First-principles data

At the PBEsol level, a neutral rhodium-on-bismuth antisite in RhBiS2 (No. 166) (28-atom cell, chemical potentials of the pure elements) shows a defect formation enthalpy ΔH_f of 0.35 eV.

At the PET-OMat-S+D3(BJ) (machine-learned potential) level, the neutral lithium interstitial in ZrPtSe4 (No. 12) (36-atom cell, chemical potentials of the pure elements) shows a defect formation enthalpy ΔH_f of -1.68 eV.

According to PBEsol, a neutral missing oxygen atom (site 5 of 5) in TaVO5 (No. 26) (28-atom cell, chemical potentials of the pure elements) has a defect formation enthalpy ΔH_f of 3.15 eV.

According to r2SCAN, a neutral H interstitial in Ir2Ga (P2/m) (24-atom cell, Ga-rich) has a defect formation enthalpy ΔH_f of 0.67 eV.

According to HSE06+D3(BJ), a neutral missing sulfur atom in Zr3SSe5 (No. 156) (36-atom cell, chemical potentials of the pure elements) (remark: doubtful: it includes the strain energy of another functional's geometry) has a defect formation enthalpy ΔH_f of 4.68 eV.

At the LDA level, a neutral missing nitrogen atom (site 1 of 3) in In4N3As (No. 156) (32-atom cell, chemical potentials of the pure elements) (remark: doubtful: it includes the strain energy of another functional's geometry) shows a defect formation enthalpy ΔH_f of 1.55 eV.

According to r2SCAN+D3(BJ)-ATM, a neutral missing calcium atom (next to 5 Ag, 6 Ca and 3 Rh) in Ca4RhAg3 (No. 166) (32-atom cell, chemical potentials of the pure elements) (remark: doubtful) has a defect formation enthalpy ΔH_f of 1.48 eV.

According to PET-OMAD-S (machine-learned potential), a neutral missing carbon atom (site 2 of 2) in TaV5C6 (No. 12) (36-atom cell, chemical potentials of the pure elements) has a defect formation enthalpy ΔH_f of -0.54 eV.

At the PBEsol level, a neutral missing platinum atom (site 3 of 5) in Ti3MnPt12 (No. 123) (32-atom cell, chemical potentials of the pure elements) shows a defect formation enthalpy ΔH_f of 2.30 eV.

At the PBEsol level, a neutral palladium-on-titanium antisite (site 1 of 2) in Ti2PdSi2 (No. 12) (30-atom cell, chemical potentials of the pure elements) shows a defect formation enthalpy ΔH_f of 0.79 eV.

According to r2SCAN, a neutral missing palladium atom in Pt2PdGe (No. 69) (32-atom cell, chemical potentials of the pure elements) has a defect formation enthalpy ΔH_f of 0.97 eV.

At the PET-OMAD-S (machine-learned potential) level, the neutral tellurium self-interstitial in GeSb2Te4 (No. 55) (28-atom cell, chemical potentials of the pure elements) (remark: doubtful: it includes the strain energy of another functional's geometry) shows a defect formation enthalpy ΔH_f of 0.09 eV.

At the WC level, a neutral missing arsenic atom (site 2 of 2) in ordered InAs0.5Sb0.5 (No. 1) (32-atom cell, chemical potentials of the pure elements) (remark: doubtful: it includes the strain energy of another functional's geometry) shows a defect formation enthalpy ΔH_f of 2.21 eV.

At the r2SCAN level, a neutral missing antimony atom in Y5Sb3 (No. 193) (in the antimony-rich limit, using a cell of 32 atoms) shows a defect formation enthalpy ΔH_f of 4.40 eV.

At the r2SCAN level, the neutral hydrogen interstitial in Sr2Zn3Ga5 (No. 115) (30-atom cell, chemical potentials of the pure elements) shows a defect formation enthalpy ΔH_f of -0.04 eV.

According to PET-OMAD-S (machine-learned potential), a neutral missing cesium atom in Cs2SnZn2Te4 (No. 2) (27-atom cell, chemical potentials of the pure elements) has a defect formation enthalpy ΔH_f of 2.14 eV.

According to HSE06, a neutral aluminum-on-gallium antisite (site 3 of 4) in In3Ga4AlSb8 (No. 8) (48-atom cell, chemical potentials of the pure elements) (remark: doubtful: it includes the strain energy of another functional's geometry) has a defect formation enthalpy ΔH_f of -0.09 eV.

At the PET-MAD-S 1.6 (machine-learned potential) level, the neutral boron interstitial in Au3In4 (No. 12) (in the gold-rich limit, using a cell of 28 atoms) (remark: doubtful) shows a defect formation enthalpy ΔH_f of 2.57 eV.

According to PBEsol, a neutral missing boron atom (site 1 of 2) in Ca4PrB3O10 (No. 8) (36-atom cell, chemical potentials of the pure elements) has a defect formation enthalpy ΔH_f of 6.95 eV.

According to BEEF-vdW, a neutral missing arsenic atom (8-fold site) in NaBe4As3 (No. 166) (32-atom cell, chemical potentials of the pure elements) has a defect formation enthalpy ΔH_f of 2.02 eV.

According to LDA, a neutral germanium-on-palladium antisite in YPdZnGe2 (No. 119) (25-atom cell, chemical potentials of the pure elements) (remark: doubtful: it includes the strain energy of another functional's geometry) has a defect formation enthalpy ΔH_f of 2.73 eV.

At the SevenNet-l3i5 (machine-learned potential) level, a neutral Ga-on-Ir antisite (10-fold site) in Y4Ir4Ga (C2/m) (27-atom cell, from the pure elements) shows a defect formation enthalpy ΔH_f of 0.84 eV.

According to PBEsol, the neutral selenium self-interstitial in Cd2Zn4S5Se (No. 8) (36-atom cell, chemical potentials of the pure elements) has a defect formation enthalpy ΔH_f of 1.83 eV.

At the HSE06 level, a neutral gold-on-magnesium antisite in MgAuF5 (No. 2) (28-atom cell, chemical potentials of the pure elements) (remark: doubtful: it includes the strain energy of another functional's geometry) shows a defect formation enthalpy ΔH_f of 9.14 eV.